- MnFe$_3$Co$_2$ (Cmmm): r²SCAN N(E) within ~0.2 eV of E$_F$ 0.518 states/eV per atom, spin polarization near E$_F$ -43.67 %, largest on-site spin moment 3.243 μ_B
- ScRhSi$_3$ (Cmmm), (100) facet, film 7.8 angstroms in thickness: r²SCAN E$_{vac}$ − E$_F$ 4.64 eV
- SnHgS2 (P-1), (001) surface, 9.2 Å film: LDA EA 6.03 eV
- In$_3$AlAsSb$_3$ (P3m1), P$_\text{As}$ defect, on 1 of 4 sublattice sites: MACE-MPA-0 (machine-learned potential) substitution energy 0.15 eV